With r2SCAN ΔSCF, we obtain for a Ga atom (neighbours O at 1.76, 1.82 and 1.94 Å; H at 1.72 Å; nearest metal Zn at 3.03 Å; 1.72 Å from the defect) at an O vacancy holding one H (charge +1; as H on metal; the missing O was bonded to 1 In and 2 Ga; nearest metals Ga at 1.8 Å, Ga at 1.8 Å, In at 2.2 Å, Zn at 3.4 Å and In at 3.4 Å) in a-InGaZnO4 at a low density of 5.53 g/cm³ (remark: not checked against measurements; a learned potential made the glass; without the cell's charged background, about 0.2 eV higher per unit of positive charge) a ΔEB(Ga 2p) with respect to the pristine-film Ga average of 0.69 eV. With B3LYP-D4/C-PCM with no outer waters, we obtain for [Sc(C2H6O7P2)(H2O)5]+ in water (capped trigonal prismatic, singlet, ligand bound by 2 phosphoryl O, protonated at alcohol O and phosphoryl O ×2; ligand, in any protonation state: 1-hydroxyethane-1,1-diphosphonate) a shortest bond length from Sc to the ligand's phosphoryl O of 2.039 Å, a longest bond length from Sc to the ligand's phosphoryl O of 2.113 Å, a shortest Sc–O(water) distance of 2.203 Å and a longest Sc–OH2 bond length of 2.275 Å. With r²SCAN, we obtain for an interstitial Zn atom in bixbyite indium sesquioxide a Q_Bader(Zn), q = +2 of 1.25 e. Calculations on a regular Si-Ge bond near the interface of SiO2 on Ge(001) (0.2 Å into the amorphous SiO2 from interface 2, total charge 0, reaction: Si-Ge + H2 → Si-H + H-Ge) with RPBE + transition-state theory with a kT/h prefactor (remark: one path at one site in one model; the reactants have a lower arrangement; not checked against measurements) yield a log10(kf/s⁻¹) with zero-point energy correction at 125 °C of -13.1 and a log10(kf/s⁻¹) with zero-point energy correction at 400 °C of -2.2. Calculations on C replacing Si complexed with an interstitial H atom in beta-trisilicon tetranitride (charge 0, spin 1/2, about Cs symmetry, nucleus: N with 1 C at 1.47 Å and 2 Si at 1.77 to 1.80 Å, 1.47 Å from the atom with the most spin, mean of 2 alike) with HSE (remark: this charge is never the stable one; the sign means little, as η is near 1) yield a ¹⁴N nuclear quadrupole coupling constant of -3.60 MHz and an EFG asymmetry parameter η of 0.97. With ωB97M(2)//PBE0-D3(BJ), we obtain for the gas-phase reaction MoCp(allyl)(CO)2 + H2 → MoCpH(CO)2 + propene (remark: not checked against measurements; a ground state's spin is unsure) a 298 K reaction enthalpy of 151.8 kJ/mol. With r2SCAN-D4//PBE0-D3(BJ), we obtain for the gas-phase reaction TaBr5 + H2O → TaBr4(OH) + HBr (remark: not checked against measurements) a 298 K reaction enthalpy of -8.7 kJ/mol. With optB88-vdW//rev-vdW-DF2, we obtain for the reaction CH3C(O)2CHC(CH)O* → CH3C(O)2CC(CH)O* + H* on Ru(10-15) (remark: the same calculation in rev-vdW-DF2 missed its lab check) a forward activation barrier from the adsorbed reactant of 0.58 eV. Calculations on an O atom (bonded to 3 In and 1 Zn; 3.03 Å from the defect) (the lower in coupling of 2 such) at interstitial H (charge -1; as H on metal; nearest metals Zn at 1.7 Å, In at 1.8 Å, Zn at 3.0 Å, In at 3.2 Å and In at 3.3 Å) in amorphous In-Zn oxide (In:Zn = 2:1) with HSE06 on r2SCAN geometries (remark: such values missed their lab check; a learned potential made the glass; usually not the lowest form at this charge) yield a ¹⁷O quadrupolar coupling constant C_Q of 2.92 MHz. Calculations on Rh replacing Si in 4H-carborundum (hexagonal Si site, spin moment 0 μB in charge state +1 and 1 μB in charge state 0) with HSE (remark: such barriers missed their lab check, and real ones can be far lower) yield a nonradiative electron capture barrier in the Marcus approximation, charge state +1 before capture of 1.21 eV, a classical barrier for hole capture at charge state 0 (configuration-coordinate diagram) of 1.45 eV and a Marcus-theory energy barrier to hole capture, initial charge 0 of 1.20 eV. Calculations on gaseous Pd(thd)2 (thd: 2,2,6,6-tetramethyl-3,5-heptanedionato) with ωB97M-V//PBE0-D3(BJ) yield a ground-state spin multiplicity of 1. Calculations on the etch step (*Si)SiCl3 + Cl(g) → *Si• + SiCl4(g) (Cl• breaking the last Si-Si back bond; once the site has reacted with 2 HCl) on Si(111), with one H on each top Si atom (1.15 nm² cell) with HSE06-D3(BJ)//r2SCAN+rVV10 (remark: this method missed its lab check on barriers; a barrierless path may exist; its electronic state is in doubt; semilocal DFT tends to lower or remove radicals' barriers; the path was followed in a higher electronic state) yield a ΔE‡ relative to the adsorbed state of 0.50 eV and a reverse barrier from the adsorbed products of 3.26 eV. Calculations on interstitial H near the interface of Al2O3 on As-terminated In0.5Ga0.5As(001) (in In0.5Ga0.5As at a distance of 1.3 Å from its lower As-terminated (001) interface with Al2O3 (no. 2), 1-fold As-coordinated at q = +1, 1-fold at q = -1) with HSE (remark: one site in one model) yield a M_tot (spin) for charge state -1 of 0.00 μ_B, a length of the shortest bond formed by the H atom, with As, charge state -1 of 1.516 Å and an IAO-based partial atomic charge on H at total charge -1 of 0.02 e. With HSE06 on r2SCAN geometries, we obtain for GaAs (F-43m) with 6.25% of the As atoms replaced by N (1.4×10²¹ cm⁻³) (periodic dopants in charge state q = 0, undoped lattice parameters from r2SCAN, w/o SOC) (remark: not checked against measurements) a scattering potential of the dopant for conduction electrons (product of cell volume and r.m.s. matrix element, wave vector change 1.11 Å⁻¹, 0.41 eV from the band edge) of 110 eV Å³. Calculations on the gas-phase dissociation InH3(NHMe2) → InH2(NHMe2) + H with B2GP-PLYP-D3(BJ)//ωB97X-D3(BJ) (remark: not checked against measurements) yield a bond dissociation energy at 0 K of 3.11 eV. Calculations on a suspended (100)-oriented film, 2.94 nm in thickness, of Pt (platinum) in Fm-3m, cubic (conduction along [001] at 300 K, 15 atomic planes thick) with r2SCAN on rescaled PBEsol geometries (remark: not checked against measurements) yield a conductance per unit width in the ballistic limit (Fermi energy shifted by -0.2 eV) of 68.4 G₀/nm, a conductance per unit width in the ballistic limit (Fermi energy shifted by -0.1 eV) of 67.0 G₀/nm, a conductance per unit width in the ballistic limit (Fermi energy shifted by +0.1 eV) of 53.1 G₀/nm and a conductance per unit width in the ballistic limit (Fermi energy shifted by +0.2 eV) of 47.2 G₀/nm.